Task: estimate the transition-state theory on CCSD(T)//PBE0-D3(BJ) result for the gas-phase reaction MgEt2 + NH3 → MgEt(NH2) + C2H6 (remark: not checked against measurements; the barrier from the reactants' complex may be much higher).
Answer: log10 of the rate per molecule in s⁻¹ under 100 Pa of the co-reactant (200 °C) 1.8, log10 of the rate per molecule in s⁻¹ under 100 Pa of the co-reactant (300 °C) 1.9 and log10 of the rate per molecule in s⁻¹ under 100 Pa of the co-reactant (400 °C) 2.1

Task: estimate the optB88-vdW//r2SCAN+rVV10 result for MoO2Cl2 adsorbed on a full inhibitor layer of C6H6 (bound by C6H6 → C6H5* + ½ H2; 2.6 per nm²) on clean (110) surface of molybdenum (1.54 nm² cell) (remark: not checked against measurements; it binds more strongly between the inhibitors).
Answer: molecular adsorption energy (negative if bound) -1.47 eV

Task: estimate the scalar-relativistic ωB97M-V result for a pair of neutral Co and Hg atoms in vacuum (lowest electronic state found, relative to the separate atoms) (remark: not checked against measurements).
Answer: interaction energy (2.4 Å apart) 0.308 eV

Task: estimate the RPBE result for Sn on Ti's site next to a vacancy of Ti in alpha-Ti (space group P63/mmc) (in the lowest form on its migration path) (remark: a rival form or path lies close; the same calculation in PBEsol missed its lab check).
Answer: relaxation volume -2.6 Å³

Q: What does ωB97M-V/C-PCM//B3LYP-D4 give for F⁻-induced Si–N bond scission in the SiCN model cluster Si(NH$_{2}$)$_{3}$-N(CH$_{3}$)SiH$_{3}$ in water (3 further explicit waters, etchant at 1 mol/L, associative path) (remark: this method missed its lab check)?
A: The Gibbs energy of the reactant complex relative to the separated reactants (25 °C) is 43.4 kJ/mol, the Gibbs energy of the first transition state relative to the separated reactants (Si-F forms, 25 °C) is 74.1 kJ/mol, the Gibbs energy of the first intermediate relative to the separated reactants (adduct, 25 °C) is 54.1 kJ/mol, the Gibbs energy of the second transition state relative to the separated reactants (H transfer, 25 °C) is 84.7 kJ/mol, the Gibbs energy of the second intermediate relative to the separated reactants (adduct, 25 °C) is 74.0 kJ/mol and the Gibbs energy of the third transition state relative to the separated reactants (Si-N breaks, 25 °C) is 72.3 kJ/mol.

Task: estimate the r2SCAN+rVV10 result for the etch step (*N)2(*NH)Si(NH2) + HF(g) → (*N)2(*NH)SiF + NH3(g) (HF replacing NH2) on a-Si$_{3}$N$_{4}$ with 4.3 NH$_{2}$/nm² and 4.3 NH/nm² (at the Si that starts bonded to N at 1.71, N at 1.71, N at 1.81 and N at 1.85 Å, whose 1.71 Å bond breaks, 1.16 nm² cell) (remark: not checked against measurements; one patch of a glass that a learned potential made; one site of one small amorphous model; the surface is metastable, as it has a lower form).
Answer: adsorption energy before reaction (negative if bound) -0.68 eV and reaction energy (from the separated reactants to the separated products, at the best site found) -1.01 eV

Task: estimate the TASK on r2SCAN geometries result for ZnO (P63mc) with Ga on 1.39% of the Zn sites (5.9×10²⁰ cm⁻³) (periodic array of neutral dopants, at the undoped r2SCAN lattice, no spin-orbit coupling) (remark: not checked against measurements).
Answer: shift of the valence band edge on doping (aligned at the host's cores) -0.022 eV, spectral weight kept by the valence band edge 97 %, share of the valence band edge on Ga 0.0 %, shift of the conduction band edge on doping (aligned at the host's cores) -0.069 eV, spectral weight kept by the conduction band edge 99 % and share of the conduction band edge on Ga 1.5 %

Q: What does TASK give for a vacant N site near the interface of Si$_{3}$N$_{4}$ on both polar faces of GaN (3.9 Å into the GaN from interface 1, the Ga face, (0001), of GaN against Si3N4, at a site bonded to 4 Ga) (remark: one site in one model; the same calculation in HSE06 missed its lab check)?
A: The transition level above valence band of GaN (+1/0) is 2.37 eV and the transition level above valence band of GaN (0/-1) is 2.68 eV.

Task: estimate the r2SCAN ΔSCF on r2SCAN+rVV10 geometries result for a C atom (bonded to 3 H and Si; one of 3 alike) of intact adsorbed SiMe3(OMe) on bare TiN(100) surface (coverage 0.86 per nm²) (remark: not checked against measurements; the hole is probably overscreened in this small cell).
Answer: core-level C 1s binding-energy shift (relative to C bonded to 3 H and Si in gaseous SiMe3(OMe), after adding the adsorbate-free surface's work function) -1.37 eV and final-state (screening) part of the C 1s shift (relative to C bonded to 3 H and Si in gaseous SiMe3(OMe), after adding the adsorbate-free surface's work function) -2.13 eV

Q: What does HSE06 on r2SCAN geometries give for an O atom (bonded to 4 In; 2.79 Å from the defect) at interstitial H (charge -1; as H on metal; nearest metals In at 1.9 Å, In at 2.0 Å, Ga at 2.8 Å, Ga at 3.2 Å and In at 3.4 Å) in amorphous In-Ga mixed oxide with a molar In-to-Ga ratio of 3:1 (remark: such values missed their lab check; a learned potential made the glass; usually not the lowest form at this charge)?
A: The quadrupole coupling C_Q of ¹⁷O is -2.03 MHz.

Task: estimate the r2SCAN on PBEsol geometries result for randomly placed Os atoms on Al sites in OsAl (space group Pm-3m) (6.1 per 100 lattice sites, or 12% of the Al sites) (remark: run without spin, though such a defect may be magnetic).
Answer: rough share of the projected density of states at the Fermi level (on Al) 0.0 % and rough share of the projected density of states at the Fermi level (on Os) 100 %

Task: estimate the scalar-relativistic CCSD(T) result for a pair of neutral Co and Ir atoms in vacuum (lowest electronic state found, relative to the separate atoms) (remark: not checked against measurements; lacks spin-orbit coupling, which matters here).
Answer: interaction energy (1 Å apart) 141.2 eV, interaction energy (1.1 Å apart) 84.43 eV, interaction energy (1.2 Å apart) 50.38 eV, interaction energy (1.3 Å apart) 29.85 eV, interaction energy (1.4 Å apart) 17.44 eV and interaction energy (2 Å apart) -1.599 eV

Task: estimate the optB88-vdW//rev-vdW-DF2 result for the elementary step C$_{2}$H$_{4}$* + O* → CH$_{2}$CH* + OH* on Ru(0001) (remark: not checked against measurements).
Answer: reaction energy (each species adsorbed separately) 0.43 eV

Task: estimate the LAK on r2SCAN geometries result for an H atom (neighbours Zn at 1.71 Å (which has 4 O), In at 1.93 Å (6 O); nearest O at 2.53 and 2.61 Å) at interstitial H (charge -1; as H on metal; nearest metals Zn at 1.7 Å, In at 1.9 Å, Zn at 2.4 Å, In at 3.1 Å and Ga at 3.5 Å) in a-InGaZnO$_{4}$ (remark: such values missed their lab check, which had only other elements; a learned potential made the glass; usually not the lowest form at this charge).
Answer: quadrupole coupling C_Q of ²H 0.073 MHz and field-gradient asymmetry η 0.08

Q: What does ωB97M-V//ωB97X-D3(BJ) give for gas-phase negative ion formation via e⁻ + Ir(O)H$_{2}$ → Ir(O)H⁻ + H (remark: not checked against measurements)?
A: The thermochemical threshold energy at 0 K is 0.88 eV.

Task: estimate the transition-state theory on rev-vdW-DF2//r2SCAN+rVV10 result for the reaction O-H* + HfCp2Cl2 → O-Hf(C5H5)2Cl* + HCl (HfCp2Cl2 = dichlorobis(cyclopentadienyl)hafnium) at a full inhibitor layer of bis(dimethylamino)dimethylsilane (bound by SiMe2(NMe2)2 + H* → SiC4H12N* + C2H7N; 1.7 per nm²) on amorphous HfO2 with 6.7 OH per nm² (1.19 nm² cell, gas at 10 Pa) (remark: not checked against measurements; from a constrained structure, not a true saddle; one patch of a glass that a learned potential made; with estimated vibrations).
Answer: Arrhenius activation energy of the reaction from the adsorbed state (250 °C) 1.47 eV, log10 of the rate constant of the reaction from the adsorbed state in s⁻¹ (250 °C) -0.7 and log10 of the reaction probability per collision (250 °C) -16.1